harmonic transition-state theory on r2SCAN+rVV10//rev-vdW-DF2 run on the reaction SiBrCH3* → SiCH3* + Br* on Mo(110) (remark: the same calculation in rev-vdW-DF2 missed its lab check on barriers; the saddle is mainly another motion than the bond's breaking) finished: log10 of the forward rate constant in s⁻¹ (200 °C) = 11.8, log10 of the forward rate constant in s⁻¹ (300 °C) = 11.9, log10 of the forward rate constant in s⁻¹ (400 °C) = 11.9, log10 of the backward rate constant in s⁻¹ (300 °C, per site at unit coverages) = -5.7
harmonic transition-state theory on r2SCAN+rVV10//rev-vdW-DF2 run on dissociation of adsorbed N₂H₄ into 2 adsorbed NH₂ on Ir(111) with 2.9 preadsorbed PF₃ per nm², periodic surface cell of 1.03 square nanometres (remark: the same calculation in rev-vdW-DF2 missed its lab check on clean surfaces' barriers; the barrier may be too low, as DFT didn't follow the whole path) finished: log10 of the forward rate constant in s⁻¹ (200 °C) = 9.6, log10 of the forward rate constant in s⁻¹ (300 °C) = 10.2, log10 of the forward rate constant in s⁻¹ (400 °C) = 10.6, log10 of the backward rate constant in s⁻¹ (300 °C, per site at unit coverages) = 0.3
harmonic transition-state theory on rev-vdW-DF2 run on AlCl₃(ads) → AlCl₂(ads) + Cl(ads) on acac-precovered (2.4 nm⁻²) Al/Ni-terminated NiAl(110), 1.64 nm² cell, acac: acetylacetonate (remark: this method missed its lab check on clean surfaces' barriers; the saddle has no imaginary mode on a rigid slab; may be too fast, as any rise to the separated fragments isn't counted) finished: log10 of the forward rate constant in s⁻¹ (200 °C) = 10.2, log10 of the forward rate constant in s⁻¹ (300 °C) = 10.5, log10 of the forward rate constant in s⁻¹ (400 °C) = 10.7, log10 of the reaction probability per collision from the gas (300 °C, if the layer doesn't block it) = 0.0
harmonic transition-state theory on r2SCAN+rVV10//rev-vdW-DF2 run on reaction Co(tmeda)Cl2* → Co(CH3N(CH3)CH2CHN(CH3)CH3)Cl2* + H* on Si-terminated CoSi2(111) precovered with 6.1 Co per nm², 1.49 nm² cell, tmeda: tetramethylethylenediamine (remark: the same calculation in rev-vdW-DF2 missed its lab check on clean surfaces' barriers; an adsorbed state may be short-lived; the barrier may be too high, as the path starts above the reactants' lowest state; may be too fast, as any rise to the separated fragments isn't counted) finished: log10 of the forward rate constant in s⁻¹ (200 °C) = -3.1, log10 of the forward rate constant in s⁻¹ (300 °C) = -0.5, log10 of the forward rate constant in s⁻¹ (400 °C) = 1.3
harmonic transition-state theory on r2SCAN+rVV10//rev-vdW-DF2 run on step Ru(1,3-CHD)* ⟶ Ru* + 1,3-CHD* on the (101̄1) surface of Ru, chd: 1,3-cyclohexadiene (remark: the same calculation in rev-vdW-DF2 missed its lab check on barriers; an adsorbate's ring lies on the surface, and has nearly left its metal; DFT didn't follow the whole path) finished: log10 of the forward rate constant in s⁻¹ (200 °C) = 0.3, log10 of the forward rate constant in s⁻¹ (300 °C) = 2.5, log10 of the forward rate constant in s⁻¹ (400 °C) = 4.0
harmonic transition-state theory on r2SCAN+rVV10//rev-vdW-DF2 run on reaction cyclo[CCHCHCHCH]* → CHCHCHCHC* on Si-terminated hexagonal MoSi2(10-11) (remark: the same calculation in rev-vdW-DF2 missed its lab check on barriers) finished: log10 of the forward rate constant in s⁻¹ (200 °C) = -0.4, log10 of the forward rate constant in s⁻¹ (300 °C) = 1.9, log10 of the forward rate constant in s⁻¹ (400 °C) = 3.5, log10 of the backward rate constant in s⁻¹ (300 °C) = -0.4
harmonic transition-state theory on rev-vdW-DF2 run on elementary step *Al(CH₃CH(CH₂)CH₃)Cl₂ → *Al(CH₃CH(CH₂)CH₃)Cl + *Cl on RuAl(110) (Al/Ru-terminated) (remark: this method missed its lab check on barriers) finished: log10 of the forward rate constant in s⁻¹ (200 °C) = 10.5, log10 of the forward rate constant in s⁻¹ (300 °C) = 10.9, log10 of the forward rate constant in s⁻¹ (400 °C) = 11.2, log10 of the backward rate constant in s⁻¹ (300 °C, per site at unit coverages) = 11.4, log10 of the reaction probability per collision from the gas (300 °C) = 0.0
harmonic transition-state theory on rev-vdW-DF2 run on Mo(N(CH₃)₂)3(NH₃)(ads) → Mo(N(CH₃)₂)3(NH₂)(ads) + H(ads) on the Mo/N-terminated β-Mo₂N(001) surface (remark: this method missed its lab check on barriers; the barrier may be too low, as DFT didn't follow the whole path) finished: log10 of the forward rate constant in s⁻¹ (200 °C) = 1.9, log10 of the forward rate constant in s⁻¹ (300 °C) = 3.6, log10 of the forward rate constant in s⁻¹ (400 °C) = 4.8, log10 of the backward rate constant in s⁻¹ (300 °C, per site at unit coverages) = -6.2
harmonic transition-state theory on RPBE//rev-vdW-DF2 run on decomposition of surface-bound H₂O to surface-bound OH and H on Rh(111) with 3.0 coadsorbed PF₃ per nm², periodic surface cell of 1.01 square nanometres finished: log10 of the forward rate constant in s⁻¹ (200 °C) = 2.2, log10 of the forward rate constant in s⁻¹ (300 °C) = 4.0, log10 of the forward rate constant in s⁻¹ (400 °C) = 5.3, log10 of the backward rate constant in s⁻¹ (300 °C, per site at unit coverages) = 6.5, log10 of the reaction probability per collision from the gas (300 °C, if the layer doesn't block it) = -10.9
harmonic transition-state theory on rev-vdW-DF2 run on reaction Hf(cyclo[CCHCHCHCH])(NH)Cl* → Hf(cyclo[CCHCHCHCH])(NH)* + Cl* on Hf/N-terminated HfN(100) (remark: this method missed its lab check on barriers) finished: log10 of the forward rate constant in s⁻¹ (200 °C) = 2.3, log10 of the forward rate constant in s⁻¹ (300 °C) = 4.2, log10 of the forward rate constant in s⁻¹ (400 °C) = 5.5, log10 of the backward rate constant in s⁻¹ (300 °C, per site at unit coverages) = 8.6
harmonic transition-state theory on RPBE//rev-vdW-DF2 run on CH₃N(CH₂)CH₃* → CH₃N(CH₂)CH₂* + H*, Al/Cu-terminated η2-CuAl(001), axes b < c < a finished: log10 of the forward rate constant in s⁻¹ (200 °C) = -2.0, log10 of the forward rate constant in s⁻¹ (300 °C) = 0.6, log10 of the forward rate constant in s⁻¹ (400 °C) = 2.4, log10 of the backward rate constant in s⁻¹ (300 °C, per site at unit coverages) = 0.5
harmonic transition-state theory on rev-vdW-DF2 run on Si₂Cl₆* → 2SiCl₃* step on Si-terminated TaSi₂(101̄2) + 15.7 F/nm², periodic surface cell of 1.53 square nanometres (remark: this method missed its lab check on clean surfaces' barriers; the surface itself rearranges; the layer rearranges into a lower form than its reference; the layer has a lower arrangement that the search missed; the barrier may be far too high, as the path may not begin at the reactant's lowest pose; counts from the reactant's rearranged layer; the top may be too high, as its layer is in a higher form than the reactant's; the search may have missed a lower arrangement of the layer; may include a further rebuilding of the surface; may be too fast, as any rise to the separated fragments isn't counted; further bonds break past the saddle) finished: log10 of the forward rate constant in s⁻¹ (200 °C) = -31.8, log10 of the forward rate constant in s⁻¹ (300 °C) = -24.1, log10 of the forward rate constant in s⁻¹ (400 °C) = -18.6
harmonic transition-state theory on rev-vdW-DF2 run on reaction AlI* → Al* + I* on Al/Cu-terminated θ-CuAl2(101) (remark: this method missed its lab check on barriers) finished: log10 of the forward rate constant in s⁻¹ (200 °C) = 10.0, log10 of the forward rate constant in s⁻¹ (300 °C) = 10.4, log10 of the forward rate constant in s⁻¹ (400 °C) = 10.6, log10 of the backward rate constant in s⁻¹ (300 °C, per site at unit coverages) = 8.8, log10 of the reaction probability per collision from the gas (300 °C) = 0.0
harmonic transition-state theory on rev-vdW-DF2 run on bond scission in SiIOCH(CH₃)₂* giving CH₃CH(CH₃)O* and SiI* on C49-TiSi₂(021) terminated by Si atoms (lattice constants a < c < b) (remark: this method missed its lab check on barriers) finished: log10 of the forward rate constant in s⁻¹ (200 °C) = 8.6, log10 of the forward rate constant in s⁻¹ (300 °C) = 9.3, log10 of the forward rate constant in s⁻¹ (400 °C) = 9.7, log10 of the backward rate constant in s⁻¹ (300 °C, per site at unit coverages) = 3.1
harmonic transition-state theory on r2SCAN+rVV10//rev-vdW-DF2 run on W(cyclo-CCHCHCHCHCH)* → W* + cyclo-CCHCHCHCHCH* on W(110) (remark: the same calculation in rev-vdW-DF2 missed its lab check on barriers; an adsorbate's ring lies on the surface, and has nearly left its metal) finished: log10 of the forward rate constant in s⁻¹ (200 °C) = 3.1, log10 of the forward rate constant in s⁻¹ (300 °C) = 4.8, log10 of the forward rate constant in s⁻¹ (400 °C) = 6.1
harmonic transition-state theory on rev-vdW-DF2 run on the reaction SiCl4* → SiCl3* + Cl* on Si-terminated PtSi(011) (axes b < a < c) precovered with 3.8 PF3 per nm², 1.58 nm² cell (remark: this method missed its lab check on clean surfaces' barriers; the layer has a lower arrangement that the search missed; the barrier may be too high, as the path starts above the reactants' lowest state; the surface itself rearranges; the layer rearranges into a higher form than its reference, and a lower one may exist; may be too fast, as any rise to the separated fragments isn't counted) finished: log10 of the forward rate constant in s⁻¹ (200 °C) = -0.7, log10 of the forward rate constant in s⁻¹ (300 °C) = 1.5, log10 of the forward rate constant in s⁻¹ (400 °C) = 3.1, log10 of the reaction probability per collision from the gas (300 °C, if the layer doesn't block it) = -11.5
harmonic transition-state theory on optB88-vdW//rev-vdW-DF2 run on reaction AlH₃I* → AlH₃* + I* on Al-terminated D023-ZrAl₃(110) (remark: the same calculation in rev-vdW-DF2 missed its lab check on barriers) finished: log10 of the forward rate constant in s⁻¹ (200 °C) = 11.6, log10 of the forward rate constant in s⁻¹ (300 °C) = 11.7, log10 of the forward rate constant in s⁻¹ (400 °C) = 11.8, log10 of the backward rate constant in s⁻¹ (300 °C, per site at unit coverages) = 8.4
harmonic transition-state theory on rev-vdW-DF2 run on surface decomposition of MoOBr₃* to MoBr₃* + O* on the Si termination of Mo₅Si₃(110) (remark: this method missed its lab check on barriers) finished: log10 of the forward rate constant in s⁻¹ (200 °C) = 10.3, log10 of the forward rate constant in s⁻¹ (300 °C) = 10.8, log10 of the forward rate constant in s⁻¹ (400 °C) = 11.1, log10 of the backward rate constant in s⁻¹ (300 °C, per site at unit coverages) = -0.3